| Crystal | Case | Method | Remark | log10 of the net rate per site in s⁻¹ at 150 °C, ignoring competing reactions | log10 of the net rate per site in s⁻¹ at 250 °C, ignoring competing reactions | log10 of the net rate per site in s⁻¹ at 350 °C, ignoring competing reactions | log10 of the net rate per site in s⁻¹ at 450 °C, ignoring competing reactions |
|---|---|---|---|---|---|---|---|
| hydroxylated monoclinic ZrO2(-111), with 4.5 bridging OH per nm² | reaction C6H11O* + H2O → C6H12O + OH* at a full inhibitor layer of 3-hexyne (bound by hexyne + H* → C6H11*; 3.0 per nm²), 1.33 nm² cell, gas at 10 Pa | transition-state theory on ωB97M-V//r2SCAN+rVV10 | r2SCAN+rVV10 missed its lab check on layers' densities and losses; the top comes before the co-reactant splits | -5.9 | -3.6 | -2.9 | -2.4 |